NpIrSn (10-10) (space group No. 189), 6.3 Å slab; DFT-PBEsol; magnetic moment per atom: 1.22 μ_B/atom
RbNiInCl6 (space group P312), (11-20) surface plane, 12.7 Å thick; DFT (r2SCAN); magnetic moment per atom: 0.22 μ_B/atom